Calculated properties

r²SCAN+rVV10 run on InSe (0001) [P6₃/mmc] on a rhombohedral Ge₄As₂Te₇ (0001) substrate finished: work of separation = 0.290 J/m², shortest distance across = 3.87 Å, interface dipole = 0.127 eV